* GeSb2Te4, sheet: HSE06@PBE (remark: doubtful) valence band maximum below the vacuum level 4.6 eV